{"formula": "monoclinic ScAs₃S₆", "sg": "No. 11", "case": "antimony incorporated on the arsenic sublattice (site 3 of 3), sublattice concentration 1/12", "xc": "r2SCAN+D3(BJ)", "substitution energy E_sub [eV]": -0.49}